Computed values

Crystal & Space group & System & Method & Remark & Result \\
\hline
NiAgPd2Al2 & P3m1 & - & MACE-MPA-0 (machine-learned potential) & - & elastic tensor component C44 35.74 GPa; ν_H 0.375; polycrystalline longitudinal elastic wave velocity v_l 4.719 km s⁻¹; isotropic aggregate V_S 2.112 km s⁻¹; Debye temperature Θ_D from the average sound velocity 290.9 K \\
tetragonal Al2Ru12Ge & I4/m, No. 87 & - & PET-OMat-S (machine-learned potential) & - & elastic tensor component C44 97.24 GPa; ν_H 0.347; polycrystalline longitudinal elastic wave velocity v_l 5.845 km s⁻¹; isotropic aggregate V_S 2.829 km s⁻¹; Debye temperature Θ_D from the average sound velocity 393.4 K \\
CrFeIr2 & Pmmm & - & SevenNet-0 (machine-learned potential) & doubtful: it relaxed to a cell whose proportions differ from the given one's by over 8% & V/N 13.2 Å3/atom \\
Nb2Mo2S7Se & P3m1 & - & rVV10 & - & electronic density of states near the Fermi level (within about 0.4 eV) 0.380 states/eV per atom \\
C6F4Cl2 & P21/c & - & r2SCAN+D3(BJ)-ATM & without LO-TO splitting & highest phonon wavenumber at q = 0 (without LO–TO splitting) 1642 cm⁻¹ \\
tetragonal MnMgSe2 & P4/mmm, No. 123 & pressure: 2.5 GPa & DFT (r2SCAN) & not the ground state & electronic density of states near the Fermi level (within about 0.4 eV) 0.044 states/eV per atom; spin polarization near the Fermi level 30.52 %; maximum local spin moment 4.596 Bohr magnetons; m_L (most magnetic element) 0.005 Bohr magnetons \\
Co3Zn2Ge & P-3m1 & - & PET-OMat-S (machine-learned potential) & - & E_form -0.13 eV per atom \\
tetragonal BiYLaO2 & P4/mmm, No. 123 & - & DFT (r2SCAN) & - & theoretical bandgap 0.00 eV \\
trigonal V5S4Se6 & P3m1, No. 156 & -2.4% uniaxial deformation along [1-100] & rev-vdW-DF2 & - & V/N 18.2 Å3/atom \\
trigonal InSb4Te7 & P-3m1, No. 164 & (0001) in-plane biaxial strain of +0.8% & r2SCAN+D3(BJ) & - & a-axis length 4.322 Å; c lattice constant 23.93 Å; theoretical density 6.415 g/cm^3; average nearest-neighbour interatomic distance 3.041 Å; shortest bond length from Te to its first coordination sphere 3.010 Å; d_max from Te to its first coordination shell 3.179 Å \\
orthorhombic IrW4MoTa6 & Imm2, No. 44 & - & SevenNet-l3i5 (machine-learned potential) & without LO-TO splitting & highest phonon wavenumber at q = 0 (without LO–TO splitting) 188 cm⁻¹ \\
cubic AlFeRuMn & F-43m, No. 216 & - & optPBE-vdW & not the ground state & E_form -0.28 eV per atom \\